Calculated properties

Task: estimate the r2SCAN+rVV10 result for the (10$\bar{1}$4) face of ilmenite-type MgTiO$_{3}$ (remark: about 1.6 eV less on a face of like energy).
Answer: depth of the conduction band minimum below the vacuum level in semilocal DFT 3.62 eV and VBM depth below vacuum (semi-local functional) 7.69 eV

Task: estimate the DD-r2SCANH with spin-orbit coupling result for Zn$_{5}$Al$_{2}$S$_{8}$ (space group I$\bar{4}$m2).
Answer: offset of the lowest direct gap above the band gap computed with DD-r²SCANH 0.00 eV

Task: estimate the HSE06, as a correction to r2SCAN+rVV10 result for the (110) face of trirutile Cr$_{2}$WO$_{6}$ (against: TiO2).
Answer: ionization potential from the HSE06 hybrid functional 7.94 eV and EA (HSE06) 5.14 eV

Q: What does DFT (r2SCAN) give for MnTe$_{2}$ (space group Pnnm)?
A: The shear modulus G is 22 GPa and the E-modulus is 56 GPa.

Task: estimate the a learned potential, on slabs that it relaxed and DFT didn't result for HoNi₂Si₃ (space group I4/mmm) (face: (1 1 4)).
Answer: area-weighted surface energy of the Wulff shape (MLIP-relaxed slabs, no DFT relaxation) 1.90 J m-2, relative area of the predominant {hkl} family on the equilibrium crystal shape (ECS), from MLIP-optimized slabs without DFT reoptimization 58.8 %, Wulff shape flatness (MLIP-relaxed slabs, no DFT relaxation) 1, elongation of the Wulff polyhedron based on surface slabs relaxed by a machine-learned force field instead of DFT 1.11, equilibrium morphology sphericity (slabs optimised by ML potential, not by DFT) 0.94 and area fraction of {114} facets in the Wulff shape (MLIP-relaxed slabs, no DFT relaxation) 59 %

Task: estimate the DFT (PBEsol) result for Sc4TeS2 (space group Cmcm).
Answer: shear modulus G 34 GPa and E-modulus 92 GPa

Task: estimate the r2SCAN+rVV10 result for the (0001) surface of ZrNbGa (space group P63/mmc).
Answer: E$_{surf}$ 2.40 J m-2

Q: What does DFT (r2SCAN) give for the (11$\bar{2}$6) face of Zr$_{3}$N$_{2}$ (space group R$\bar{3}$c)?
A: The E$_{surf}$ is 2.18 J m-2.

Task: estimate the DFT (r2SCAN) result for the (100) face of Sr$_{2}$HfS$_{4}$ (space group Pbca).
Answer: E$_{surf}$ 0.56 J m-2

Task: estimate the RPA, on RPBE's structures result for the (11$\bar{2}$0) face of Ag$_{3}$In$_{2}$ (space group P$\bar{3}$m1) (remark: relaxed again to a volume 9% larger than its try's).
Answer: OH adsorption energy E$_{ads}$ calculated within the random-phase approximation (RPA) 0.03 eV

Q: What does r2SCAN+rVV10 give for BiCd2O2(AsO4) (space group Cmc21)?
A: The crystallographic density D$_{x}$ is 7.25 g/cc, the formation energy with respect to competing phases is -23 meV per atom and the cohesive energy per atom is 3.97 eV/atom.

Q: What does r2SCAN+rVV10 give for the (001) face of AgZnInSe$_{3}$ (space group Cm)?
A: The E$_{surf}$ is 0.52 J m-2.